Computed values

2H-MoS2 (P63/mmc), vacancy of Mo next to a vacancy of Mo
functional: HSE
remark: v_Mo–v_Mo can rearrange into a lower defect
pairing energy for Fermi energy at the valence band edge (positive if bound): 2.73 eV
pairing energy for Fermi energy at mid-gap (positive if bound): 2.27 eV
pairing energy for neutral defects (positive if bound): 2.73 eV

HfZrO4 (Pc), W on Hf's site next to a vacancy of Zr, an ordered alloy
functional: HSE
remark: some electrons of W_Hf–v_Zr(-8) may be the host's own; W_Hf–v_Zr(-8) may not be converged; the host may rearrange around W_Hf–v_Zr(-8); some electrons of W_Hf(-6) may be the host's own; W_Hf(-6) may not be converged; the host may rearrange around W_Hf(-6); v_Zr can rearrange into a lower defect; a level of W_Hf–v_Zr may be missing
pairing energy for Fermi energy at the conduction band edge (positive if bound): -1.48 eV

rutile GeO2 (P42/mnm, No. 136), Ge vacancy adjacent to a H interstitial
functional: HSE
remark: the host may rearrange around v_Ge–H_i(0); v_Ge–H_i can rearrange into a lower defect; v_Ge(0) can rearrange into a lower defect; the host may rearrange around v_Ge(0); v_Ge can rearrange into a lower defect
pairing energy for neutral defects (positive if bound): 4.42 eV

MgO, O vacancy adjacent to a H interstitial
functional: HSE
pairing energy for V_O^{2+} + H_i^{+} → (V_O–H_i)^{3+} (positive if bound): -0.74 eV

baddeleyite-type HfO2, F substituting for O adjacent to Ti substituting for Hf
functional: PBE0
pairing energy for F_O^{+} + Ti_Hf^{0} → (F_O–Ti_Hf)^{+} (positive if bound): 0.12 eV
pairing energy for F_O^{+} + Ti_Hf^{-} → (F_O–Ti_Hf)^{0} (positive if bound): 0.57 eV
pairing energy for F_O^{+} + Ti_Hf^{2-} → (F_O–Ti_Hf)^{-} (positive if bound): 0.95 eV

GaN, Ca substituting for Ga adjacent to the Ga vacancy
functional: r²SCAN
remark: Ca_Ga–v_Ga(-4) may not be converged; Ca_Ga–v_Ga can rearrange into a lower defect
pairing energy for Ca_Ga^{-} + V_Ga^{3-} → (Ca_Ga–V_Ga)^{4-} (positive if bound): -0.93 eV

sapphire (Al2O3), C substituting for Al adjacent to C substituting for Al
functional: PBE0
remark: C_Al–C_Al(-4) may not be converged; the host may rearrange around C_Al(-3)
pairing energy for C_Al^{3-} + C_Al^{-} → (C_Al–C_Al)^{4-} (positive if bound): 4.71 eV

ZnO, Cl substituting for O adjacent to Li substituting for Zn
functional: HSE
remark: Li_Zn probably holds its hole too weakly here
pairing energy for Fermi energy at mid-gap (positive if bound): 0.91 eV
pairing energy for Fermi energy at the conduction band edge (positive if bound): 0.91 eV